First-principles data

According to rev-vdW-DF2, a 2D sheet of InGaSSe [R3m] (1 monolayer) has a computed band gap E$_g$ of 1.8 eV.
According to HSEsol, cubic barium metatitanate [Pm$\bar{3}$m] has a computed band gap E$_g$ of 3.1 eV. Experiment gives it a band gap of 3.41 eV (thermal gap from high-temperature equilibrium conductivity (above 600 C), conductivity minimum vs PO2).
According to HSE06@PBE, the BeAgGaS$_3$ (100) surface [P$\bar{1}$] (14.6 Å thick layer) has a computed band gap E$_g$ of 1.6 eV.
According to HSE06@PBE, a (0001) film of Si3N4 (about 7 Å thick, with As for the outermost N) has a computed band gap E$_g$ of 1.9 eV.